Computed values

Within derived from r²SCAN and from AFQMC on cohesion (with the RPA's size correction), zircon-type yttrium orthoarsenate in I4$_1$/amd is found to have a volumetric cohesive energy from auxiliary-field quantum Monte Carlo of 0.4401 eV/Å³. AlZnPSe in R3m was studied in derived from r²SCAN and from AFQMC on cohesion (with the RPA's size correction), where its volumetric cohesive energy from auxiliary-field quantum Monte Carlo equals 0.1672 eV/Å³. galena (lead sulphide) in Fm$\bar{3}$m was studied in derived from r²SCAN and from AFQMC on cohesion (with the RPA's size correction), where its volumetric cohesive energy from auxiliary-field quantum Monte Carlo equals 0.1417 eV/Å³. Within derived from r²SCAN and from AFQMC on cohesion (with the RPA's size correction), the strontium copper selenide SrCu$_2$Se$_2$ in P$\bar{3}$m1 is found to have a volumetric cohesive energy from auxiliary-field quantum Monte Carlo of 0.1804 eV/Å³. Within derived from r²SCAN and from AFQMC on cohesion (with the RPA's size correction), LiZnPS4 in I-4 is found to have a volumetric cohesive energy from auxiliary-field quantum Monte Carlo of 0.1622 eV/Å³. Within derived from r²SCAN and from AFQMC on cohesion (with the RPA's size correction), the calcium phosphide Ca$_5$P$_8$ in C2/m is found to have a volumetric cohesive energy from auxiliary-field quantum Monte Carlo of 0.174 eV/Å³. Within derived from r²SCAN and from AFQMC on cohesion (with the RPA's size correction), magnesium carbodiimide in R$\bar{3}$m is found to have a volumetric cohesive energy from auxiliary-field quantum Monte Carlo of 0.4975 eV/Å³. Within derived from r²SCAN and from AFQMC on cohesion (with the RPA's size correction), ZnBeSi$_2$P$_4$ in I$\bar{4}$2m is found to have a volumetric cohesive energy from auxiliary-field quantum Monte Carlo of 0.2244 eV/Å³.